compound & space group & theory & result \\
\hline
C22H20F4I2N4O2 & P-1 & r2SCAN+rVV10 & mean Bader basin volume (C) 9.4 Å³; mean Bader basin volume (H) 5.9 Å³; mean Bader basin volume (O) 17.9 Å³; mean Bader basin volume (N) 13.9 Å³; mean Bader basin volume (I) 40.6 Å³; mean Bader basin volume (F) 14.9 Å³ \\
C32H16CuF12N8Sb2 & P-1 & r2SCAN+rVV10 & mean Bader basin volume (Cu) 10.0 Å³; mean Bader basin volume (Sb) 8.2 Å³; mean Bader basin volume (C) 9.6 Å³; mean Bader basin volume (N) 15.0 Å³; mean Bader basin volume (H) 6.2 Å³; mean Bader basin volume (F) 16.9 Å³ \\
Al2CrTi3 & Cmmm & DFT-r2SCAN & mean Bader basin volume (Ti) 11.9 Å³; mean Bader basin volume (Cr) 17.6 Å³; mean Bader basin volume (Al) 19.0 Å³ \\
Nb3Mo2Pd & P4/mmm & DFT-r2SCAN & mean Bader basin volume (Nb) 14.9 Å³; mean Bader basin volume (Mo) 18.0 Å³; mean Bader basin volume (Pd) 19.5 Å³ \\
Pt2NiCr & P4/mmm & DFT-r2SCAN & mean Bader basin volume (Cr) 9.4 Å³; mean Bader basin volume (Ni) 10.6 Å³; mean Bader basin volume (Pt) 17.3 Å³ \\
BiMnZr4 & Pnma & DFT-r2SCAN & mean Bader basin volume (Zr) 19.0 Å³; mean Bader basin volume (Mn) 23.7 Å³; mean Bader basin volume (Bi) 32.7 Å³ \\
InAg3Sr3 & C2/m & DFT-r2SCAN & mean Bader basin volume (Sr) 23.2 Å³; mean Bader basin volume (Ag) 37.1 Å³; mean Bader basin volume (In) 31.2 Å³ \\
Ga3Ti & I4/mmm & DFT-r2SCAN & mean Bader basin volume (Ti) 11.1 Å³; mean Bader basin volume (Ga) 16.8 Å³ \\
NbZrMg2N4 & P2/m & DFT-r2SCAN & mean Bader basin volume (Mg) 4.8 Å³; mean Bader basin volume (Zr) 10.3 Å³; mean Bader basin volume (Nb) 10.5 Å³; mean Bader basin volume (N) 14.3 Å³ \\
C14H20FNOS & P2_1 & r2SCAN+rVV10 & mean Bader basin volume (C) 9.4 Å³; mean Bader basin volume (H) 6.7 Å³; mean Bader basin volume (O) 17.9 Å³; mean Bader basin volume (N) 10.7 Å³; mean Bader basin volume (S) 14.0 Å³; mean Bader basin volume (F) 16.2 Å³ \\
SnFe5 & C2/m & DFT-r2SCAN & mean Bader basin volume (Fe) 12.3 Å³; mean Bader basin volume (Sn) 17.1 Å³ \\
NaAgPb2Br6 & R3 & r2SCAN+rVV10 & mean Bader basin volume (Na) 9.4 Å³; mean Bader basin volume (Ag) 20.4 Å³; mean Bader basin volume (Pb) 25.9 Å³; mean Bader basin volume (Br) 38.7 Å³ \\